Computed values

crystal; system; functional; remark; result
clean SrO-terminated (001) surface of tetragonal SrTiO3; "etch step *Sr + *OH + HBr(g) → *Sr-Br + H2O(g) (HBr turning OH into H2O, with its Br going to Sr; once the site has reacted with 1 HBr), surface unit cell of 1.21 nm²"; ωB97M-V//r2SCAN+rVV10; "not checked against measurements; other bonds change too"; most favorable ΔEr among the sites examined, with reactants and products both at infinite separation -1.11 eV
CCCCC* → CCCC* + C* on Si-terminated Mo3Si(110); -; RPBE//rev-vdW-DF2; not checked against measurements; reaction energy at infinite separation of the adsorbed species 0.96 eV
OH-terminated amorphous HfO2 (6.7 OH nm⁻²); "reaction O-H* + HfCl4 → O-HfCl3* + HCl at a full inhibitor layer of ethanethiol (bound by EtSH + OH* → C2H5S* + H2O; 3.3 per nm²), 1.19 nm² surface unit cell"; optB88-vdW//r2SCAN+rVV10; "not checked against measurements; one patch of a glass that a learned potential made; the separated products may be too high"; overall reaction energy, separated reactants to separated products -0.62 eV
surface reaction TaF5(a) → TaF4(a) + F(a) on the N termination of ε-TaN(10-11); -; RPBE//rev-vdW-DF2; this method puts whole depositions too far uphill; reaction energy at infinite separation of the adsorbed species -1.01 eV
the reaction Hf(NH)Cl3* → Hf(HCl)NCl2* on Hf/N-terminated HfN(100); -; optB88-vdW//rev-vdW-DF2; this method puts whole depositions too far uphill; reaction energy at infinite separation of the adsorbed species 3.16 eV
the reaction W(C6H6)2* → W(cyclo[CCHCHCHCHCH])(C6H6)* + H* on Si-terminated tetragonal WSi2(112); -; r2SCAN+rVV10//rev-vdW-DF2; this method puts whole depositions too far uphill; reaction energy at infinite separation of the adsorbed species -2.36 eV
amorphous Si3N4 with 4.3 NH2 and 4.3 NH per nm²; reaction N-H* + Si2Cl6 → N-SiCl3* + SiHCl3, 1.16 nm² cell; rev-vdW-DF2//r2SCAN+rVV10; "not checked against measurements; its edge-sharing tetrahedra may be unusually reactive; one patch of a glass that a learned potential made; the slab has a lower form"; "ΔE, separated reactants → adsorbed products -1.38 eV; overall reaction energy, separated reactants to separated products -0.99 eV; energy cost of desorbing the volatile by-product 0.39 eV"
*CH2OH → *CH2 + *OH on the Si-terminated (110) facet of Mo5Si3; -; optB88-vdW//rev-vdW-DF2; not checked against measurements; reaction energy at infinite separation of the adsorbed species -1.29 eV
bare Rh(111) surface; "reaction F* + BF2* → BF3 (ligand's removal by a reducing agent's fragment; following BF3 → BF2* + F*; the grafted B is bonded to two Rh of the surface), surface cell area 0.99 nm²"; r2SCAN+rVV10; "not checked against measurements; r2SCAN+rVV10's magnetism here may be an artefact"; "overall reaction energy, products separated -0.48 eV; energy of reaction to the adsorbed products (desorption not included) -0.84 eV; energy needed to release the adsorbed product into the gas phase 0.36 eV"
methylated amorphous SiO2 (a model of SiOCH), with 2.8 Si-CH3 and 1.4 OH per nm², carrying the product of O-H* + Ru(cymene)(chd) → O-Ru(cymene)(chd·H)*; reaction Ru(cymene)(chd·H)* + H2 → RuH(cymene)* + chd·H2, 1.45 nm² surface unit cell; ωB97M-V//r2SCAN+rVV10; "not checked against measurements; one patch of a glass that a learned potential made; the slab may have a lower form"; "ΔE, separated reactants → adsorbed products -0.09 eV; overall reaction energy, separated reactants to separated products 0.43 eV; energy cost of desorbing the volatile by-product 0.52 eV"
the reaction SiI2CH3* → CH3* + SiI2* on Si-terminated TaSi2(10-12); -; RPBE//rev-vdW-DF2; not checked against measurements; reaction energy at infinite separation of the adsorbed species 0.19 eV
OH-terminated amorphous Al2O3 (7.2 OH nm⁻²); "reaction O-H* + Ru(tmm)(CO)3 → O-Ru(CO)3(tmm·H)* (Ru(tmm)(CO)3 = tricarbonyl(trimethylenemethane)ruthenium) at a full inhibitor layer of bis(dimethylamino)dimethylsilane (bound by SiMe2(NMe2)2 + H* → SiC4H12N* + C2H7N; 1.8 per nm²), 1.11 nm² surface unit cell"; ωB97M-V//r2SCAN+rVV10; "not checked against measurements; one patch of a glass that a learned potential made; the slab has a lower form"; ΔE, separated reactants → adsorbed products 0.49 eV
loss of one CH3CH(CH2)CH3 ligand from Al(CH3CH(CH2)CH3)2(Cp)* to give Al(CH3CH(CH2)CH3)(Cp)* and CH3CH(CH2)CH3* on the Al/Ir termination of IrAl(110); -; rev-vdW-DF2; this method puts whole depositions too far uphill; reaction energy at infinite separation of the adsorbed species -0.40 eV
(01-12) InF3 surface; ligand transfer F* + Hacac → acac* + HF, which hands acac to a top In atom (originally bonded to 6 F), surface unit cell of 1.17 nm²; ωB97M-V//r2SCAN+rVV10; "not checked against measurements; the product has a lower form"; "overall reaction energy, separated reactants to separated products 0.24 eV; energy of the desorbed gaseous product relative to its adsorbed state 1.01 eV"
surface step H2O* + Cl* → HCl* + OH* on the Co/Si-terminated (100) face of CoSi; -; r2SCAN+rVV10//rev-vdW-DF2; "not checked against measurements; the energy of spin polarization is rev-vdW-DF2's; the slab's lower magnetic state isn't used"; reaction energy at infinite separation of the adsorbed species 0.57 eV
CH2C(CH)CH2O* + O* → CH2C(C)CH2O* + OH* step on the (10-15) surface of Ru; -; RPBE//rev-vdW-DF2; not checked against measurements; reaction energy at infinite separation of the adsorbed species -0.51 eV